DFT results

Crystal  Symmetry  System  Method  Result  expt.
NaSbS3  Cmc2_1, #36  -  HSE06+D3(BJ)  mean atomic volume 23 Å^3/atom  -
AlB2-type NbB2  P6/mmm  +1.6% biaxial strain in the (10-10) plane  HSE06  theoretical Eg 0.0 eV  unstrained NbB2 (AlB2 type, P6/mmm): band gap 0 eV (a metal, no gap)
Sr2SiF8  C2/m, #12  +3% [001] uniaxial strain  PBEsol  mean atomic volume 14 Å^3/atom  -
HfSn2S3Se3  P3m1, #156  -  B1WC  theoretical Eg 1.4 eV  -